8-formula-unit perovskite CaTiO3 supercell with 1 K for Ca and 1 Nb for Ti, single stress-free SQS, space group P1, pseudocubic axes a ≤ b ≤ c, single-domain response at 0 K and constant strain by DFT-LDA (remark: the same calculation in r2SCAN+rVV10 missed its lab check; the perovskite cell's tilts and polarity may come from its cation order; the cell is polar, so this may be a frozen ferroelectric's response; r2SCAN+rVV10 overestimates undoped CaTiO3's permittivity) -> dielectric constant along a between fields of ±1 MV/cm 144, electric-field-induced polarisation at 1 MV/cm along the stiffer of the ±a directions 11.05 μC/cm2, a-axis stored energy density U at 1 MV/cm for the stiffer polarity 4.90 J/cm³, induced dipole moment per unit volume along a at 1 MV/cm (softer bias polarity) 14.36 μC/cm2, capacitive energy density at an a-axis electric field of 1 MV/cm with the softer polarity 6.27 J/cm³
Ti2AlN (P63/mmc), Mg migration by the interstitial mechanism by optB86b-vdW on r2SCAN geometries (remark: not checked against measurements; a structure wasn't relaxed in its final electronic state) -> E_m in the (001) plane 0.31 eV, upper bound on the barrier to 3D long-range migration, E_m 7.15 eV, solution energy at the highest saddle point, relative to bulk Mg 3.52 eV
o-hafnium dioxide (No. 29), oxygen–zirconium defect pair (O_i–Zr_Hf), charge -1, spin 1/2, about C1 symmetry, nucleus: Zr with 8 O at 2.05 to 2.32 Å, part of the defect, 4.3 Å from the atom with the most spin by HSE06 hybrid DFT (remark: this charge is never the stable one; the electron may be partly the host's own; the isotropic part lacks core polarization) -> Zr-91 spin-dipolar hyperfine constant A_dip (A∥ = A_iso + 2A_dip) -4.75 MHz
the gas-phase ion-pair formation e⁻ + PH2(NiPr2) → PH(NiPr2)⁺ + H⁻ + e⁻ by CCSD(T)//ωB97X-D3(BJ) (remark: not checked against measurements) -> thermodynamic threshold (T = 0 K) 8.64 eV
a-In-Ga-O (cation ratio In:Ga = 3:1), Ga atom (bonded to 6 O; 2.41 Å from the defect) at interstitial H (charge -1; as a hydroxyl; nearest metals Ga at 2.4 Å, In at 2.6 Å, In at 2.7 Å, In at 2.8 Å and In at 2.9 Å) by HSE06 on r2SCAN geometries (remark: such values missed their lab check; a learned potential made the glass; metals trap two of the electrons, and in HSE06 such forms are almost never as stable as charge +1; includes a lasting rearrangement of the glass) -> NQCC C_Q for Ga-71 20.3 MHz
a bilayer of HfSSe (S-Hf-Se from the bottom) on ZrS2 with its upper layer shifted 5/12 of the cell's long diagonal from AbC CaB stacking, sites lettered from the bottom, anions in capitals, strained to a common lattice, AbC AbC is at 1/3 by r2SCAN+rVV10 (remark: not checked against measurements) -> relative energy with respect to AbC AbC stacking 10.89 meV per unit cell, interlayer spacing d (between the facing atomic planes) 3.081 Å, potential step (top vacuum minus bottom vacuum) -21.5 mV
monoclinic gallia, chlorine–calcium defect pair (Cl_O–Ca_Ga), charge +1, spin 1/2, on the O site with 3 Ga at a mean 1.91 Å and the Ga site with 6 O at a mean 2.00 Å, about C1 symmetry, nucleus: Ca with 5 O at 2.11 to 2.36 Å and 1 Cl at 2.55 Å, part of the defect, 2.36 Å from the atom with the most spin by DD-PBE0 on HSE06 geometries (remark: the sign means little, as η is near 1) -> ⁴³Ca nuclear quadrupole coupling constant -4.21 MHz
In_3 cluster supported on a MoSe2 monolayer, lowest in energy among the heaped or upright isomers by r2SCAN+rVV10 -> minimum intra-cluster In-In bond length 2.96 Å, shortest distance to a surface Se atom 3.09 Å, q_B(cluster) 0.57 e, Σm_Hirshfeld over the cluster atoms (spin only) 2.0 μB, cluster–support adhesion energy, E_adh (gas-phase cluster fixed in the adsorbed geometry as reference, positive for binding) 1.08 eV
Co(CH2CHCH2)(CO)3(ads) on CoSi2(111) (Si-term., 2.7 N(CH3)2/nm² preadsorbed), periodic surface cell of 1.49 square nanometres by rev-vdW-DF2 -> net Bader charge of the adsorbate -0.08 e, adsorption-induced work function change 0.27 eV, highest harmonic vibrational frequency of the adsorbate 3128 cm⁻¹
Zr(cyclo[CCHCHCHCH])Cp adsorbed on Al-terminated D023-ZrAl3(110) by rev-vdW-DF2 (remark: an adsorbate's ring lies on the surface, and has nearly left its metal) -> shortest Zr–Al bond length between adsorbate and surface 2.84 Å, shortest C–Al bond length between adsorbate and surface 2.11 Å, maximum Zr–C bond distance in the adsorbate 2.54 Å, longest intra-adsorbate C-C bond length 1.45 Å
interstitial H near the interfaces of HfO2 on an interfacial SiO2 layer on Si(001), d = 1.3 Å into a-SiO2 from interface #1, Si(001) (upper face)/SiO2, CN = 1 (to Si) for q = +1, CN = 1 (to Si) for q = -1 by HSE06 hybrid DFT (remark: one site in one model; its rebonding leaves an atom further out short of a bond; this method missed its lab check) -> A_iso(29Si) of the atom with the highest spin population, q = 0 -225.8 MHz
clean anatase TiO2(101), surface Ti atom (bonded to 5 O, and to Cl of the adsorbate; 0.7 Å below the adsorbate-free surface's top heavy atom) beside intact adsorbed AlMe2Cl, adsorbed at an areal density of 0.86/nm² by r2SCAN on r2SCAN+rVV10 geometries (remark: less sure, as electrons probably drifted into a level that the hole pulls down) -> q_Bader(Ti) with the core hole (hole charge included) 2.06 e
amorphous SiO2 with surface densities of 2.1 OSi(CH3)3 and 2.1 OH per nm², surface O atom (bonded to Si; accepting an H bond from O; 3.5 Å below the adsorbate-free surface's top heavy atom) beside reacted 1,3-dimethylimidazol-2-ylidene (turned into C5H9N2 (with H from the slab, with no bond to the surface)), adsorbed at an areal density of 0.69/nm² by r2SCAN+rVV10 (remark: one small patch, and a learned potential made the glass; the surface is metastable, as it has a lower form; other products may be lower) -> d(O–Si) 1.56 Å, H-to-acceptor distance in the hydrogen bond received from oxygen 1.38 Å
solid Fe(C5H4Br)2 (C5H4Br has SMILES Brc1ccc[cH-]1), molecular crystal, space group P21, 2 formula units per primitive cell by PBE0-D4//rev-vdW-DF2 (remark: the same calculation in rev-vdW-DF2 missed its lab check on differences between like compounds) -> ΔE_sub (static, no vibrations) 91.5 kJ mol⁻¹, ΔH_sub(298 K) 87.1 kJ mol⁻¹, D4 dispersion correction to the static sublimation energy 98.7 kJ mol⁻¹
anatase-phase TiO2 with 1 Ti replaced by Bi and 1 O replaced by F in a cell of 16 formula units, lowest-energy config. found, stress σ = 0, s.g. P1, ideal anatase axes a ≤ b by r2SCAN+rVV10 (remark: not checked against measurements; functionals give different space groups; the cell is polar, so this may be a frozen ferroelectric's response; includes local shifts around the defects) -> polarization P from ionic displacements and formal charges 2.9 μC/cm2
conversion of Si3H8* and F* into SiH3SiH2SiH2* and HF* over the silicon-terminated (10-11) facet of hexagonal MoSi2 by RPBE//rev-vdW-DF2 (remark: not checked against measurements; a bond is so stretched that an adsorbate may be little more than its pieces) -> energy change of the surface reaction, each species adsorbed on its own 0.50 eV